Calculated properties

When an O atom (bonded to 3 In and 1 Ga; 3.90 Å from the defect) at an O vacancy holding one H (charge +1; as H on metal; the missing O was bonded to 3 In; nearest metals In at 1.9 Å, In at 2.2 Å, In at 2.3 Å, Ga at 2.9 Å and Ga at 3.5 Å) in amorphous InGaZnO4 (cooled at 3 K/ps) is calculated with r2SCAN meta-GGA (remark: such values missed their lab check; a learned potential made the glass), the ¹⁷O C_Q is 2.21 MHz and the asymmetry η_Q of the quadrupole coupling tensor is 0.55.